First-principles data

HISS predicts that a Si vacancy with added 4 H near the interface of HfO2/SiO2 on Si0.75Ge0.25(001) strained to Si (3.1 Å into the Si0.75Ge0.25 from interface 1, its upper (001) face against SiO2) (remark: one site in one model; the defect moves or rebonds away from this site; not checked against measurements) has an Eb(4 H), free-atom reference, positive if bound, EF at EC(Si0.75Ge0.25) of 12.03 eV.